DFT results

[r2SCAN+rVV10] TlHgScBr6 in P312, #149: calculated Eg = 2.0 eV
[r2SCAN+rVV10] As2OS2 in P-1, #2: mean As Bader volume = 17.8 Å³, mean O Bader volume = 12.9 Å³, mean S Bader volume = 25.9 Å³